{"formula": "BeZn6S7", "sg": "R3m", "xc": "PET-OMat-S (machine-learned potential)", "incompressibility [GPa]": 71}
{"formula": "FeScSrBaO6", "sg": "#216", "xc": "DFT (r2SCAN)", "remark": "not the ground state", "density ρ [g/cm³]": 5.678, "average nearest-neighbor distance ⟨dNN⟩ [angstrom]": 2.071, "lattice parameter a [angstrom]": 7.902, "average distance from the Fe site to its 6 nearest neighbors [angstrom]": 1.862}
{"formula": "WTeO6", "sg": "#147", "xc": "DFT (PBEsol)", "absorption edge at α = 10 μm⁻¹ [eV]": 2.441, "reflectance at 589 nm [%]": 27.75, "n(589 nm)": 3.223, "Im(ñ) at 589 nm": 0.107, "n(193 nm)": 1.390, "Im(ñ) at 193 nm": 0.737}
{"formula": "CuV", "sg": "#221", "xc": "DFT-LDA", "cell volume per atom [Å³/atom]": 12.1}